{"formula": "zinc-blende GaP", "sg": "No. 216", "case": "gallium-site antimony, N↑ − N↓ equivalent to 0 μB at q = 0 and 1 μB at q = -1", "xc": "DD-r2SCAN", "ΔQ (0/-1) [amu^½ Å]": 4.84, "largest atom displacement on changing charge state, 0/-1 [Å]": 0.40}
{"formula": "C", "sg": "Fd-3m", "case": "Be on C's site next to O on C's site, net spin 1 μB at charge +1 and 0 μB at charge 0", "xc": "DFT (r2SCAN)", "ΔQ (+1/0) [amu^½ Å]": 0.40, "largest atom displacement on changing charge state, +1/0 [Å]": 0.08}
{"formula": "wurtzite GaN", "sg": "No. 186", "case": "vacancy–magnesium complex (Vac_Ga–Mg_Ga), N↑ − N↓ equivalent to 2 μB at q = +2 and 1 μB at q = +1", "xc": "hybrid DFT (HSE06)", "remark": "the same atoms are lower as another defect", "ΔQ (+2/+1) [amu^½ Å]": 2.03, "largest atom displacement on changing charge state, +2/+1 [Å]": 0.21}
{"formula": "near-interface O_i at the GaN(0001)/Al2O3 interface", "case": "0.2 Å into the amorphous Al2O3 from interface 2, the N face, (000-1), of GaN against Al2O3, bonded to 3 Al at charge 0, bonded to 4 Al at charge -2", "xc": "hybrid DFT (HSE06)", "remark": "one site in one model; the defect moves or rebonds away from this site; its depth differs with its charge; this method missed its lab check; includes rebonding", "ΔQ (0/-2) [amu^½ Å]": 10.0}